{"compound": "surface step CCH2CHC* + O* → CCHCHC* + OH* on the (0001) face of ruthenium", "method": "harmonic transition-state theory on optB88-vdW//rev-vdW-DF2", "remark": "the same calculation in rev-vdW-DF2 missed its lab check on barriers", "base-10 logarithm of the per-site forward rate constant in s⁻¹ at 200 °C and unit coverages": -2.8, "base-10 logarithm of the per-site forward rate constant in s⁻¹ at 300 °C and unit coverages": 0.0, "base-10 logarithm of the per-site forward rate constant in s⁻¹ at 400 °C and unit coverages": 2.0, "log10(k_rev/s⁻¹) at 300 °C, per site at unit coverages": 2.4}
{"compound": "the reaction BH2OH* → BHOH* + H* on Mo(111)", "method": "harmonic transition-state theory on optB88-vdW//rev-vdW-DF2", "remark": "the same calculation in rev-vdW-DF2 missed its lab check on barriers", "log10 k_fwd (s⁻¹) at 200 °C": 12.2, "log10 k_fwd (s⁻¹) at 300 °C": 12.4, "log10 k_fwd (s⁻¹) at 400 °C": 12.6, "log10(k_rev/s⁻¹) at 300 °C, per site at unit coverages": 9.7, "reactive sticking coefficient at 300 °C (log10)": 0.0}